Calculated properties

Within ωB97X-D3(BJ), the gas-phase addition Nb((CH3)3CN)(N(CH3)2)3 + SiH4 → NbH(SiH3NC(CH3)3)(N(CH3)2)3 is found to have a Hirshfeld charge on the Nb in the product of 0.76 e and a Hirshfeld charge on the Si in the product of 0.29 e.